First-principles data

HgMg3SeTe3 in Amm2; GGA-PBEsol; mean electron mass 0.11 m_e
NbTaN2 in #25; GGA-PBEsol; density of states within about 0.2 eV of the Fermi level 0.067 states/eV per atom; shear modulus (Hill average) 243.0 GPa; Young's modulus (Hill average) 592.0 GPa; Poisson's ratio (Hill average) 0.218; longitudinal speed of sound in a polycrystal 7.568 km/s; transverse speed of sound in a polycrystal 4.543 km/s